Computed values

formula	case	method	remark	electron affinity [eV]
NiClBr	sheet, two layers, parallel, Cl over Ni	MS2	doubtful	4.34
SbBiSeTe2	sheet, two layers, parallel, Te over Te	PBE+D3	-	4.55
ScSbTe3	ultrathin sheet, two monolayers stacked with a 180° twist, tellurium above tellurium	DFT-LDA	doubtful	3.50
InTe	sheet, two layers, parallel, Te over Te	HSE06@PBE	-	3.68
MoTe2	ultrathin sheet	HSE06@PBE	doubtful: the step to a band edge, which was taken from another method's bands, may not hold here	3.31
WSeTe	sheet, two layers, turned 180°, Te over a hollow	SCAN	doubtful	4.62
MoSSe	sheet, two layers, parallel, S over Se	r2SCAN meta-GGA	doubtful	3.69
InS	ultrathin sheet, two monolayers in the same orientation, sulfur above indium	vdW-DF-cx	-	4.56